Simulation summary

| Compound | Space group | Case | Method | Remark | Result |
|---|---|---|---|---|---|
| Al$_{6}$N$_{5}$Sb | P3m1, No. 156 | - | DFT (PBE) | - | volume 13.2 Å³ per atom |
| TaSSe | P2$_{1}$/m, No. 11 | - | r2SCAN meta-GGA | - | density of states within about 0.4 eV of the Fermi level 0.429 states/eV per atom |
| WC | P6$_{3}$/mmc, No. 194 | at 10 GPa | DFT (PBEsol) | - | density of states within about 0.2 eV of the Fermi level 0.269 states/eV per atom |
| HfSnSi2O8 | I-4 | - | DFT (PBEsol) | - | electron effective mass 0.44 electron masses |
| ordered Hf$_{0.5}$Ti$_{0.5}$O$_{2}$ | P$\bar{4}$m2, No. 115 | - | GW (G0W0 from PBE) | - | calculated smallest direct gap 3.953 eV |
| HfWCSi | R3m, No. 160 | -3% biaxial strain in the (0001) plane | DFT-LDA | - | density of states within about 0.2 eV of the Fermi level 0.615 states/eV per atom; mean Fermi velocity 4.133 10⁵ m/s |
| Ir$_{2}$Cu | Fm$\bar{3}$m, No. 225 | at 20 GPa | r2SCAN meta-GGA | - | density of states within about 0.2 eV of the Fermi level 1.294 states/eV per atom; mean Fermi velocity 3.953 10⁵ m/s |
| Cd$_{2}$InN | Cmcm, No. 63 | - | r2SCAN+rVV10 | doubtful: it includes the strain energy of another functional's geometry | formation energy 0.34 eV per atom |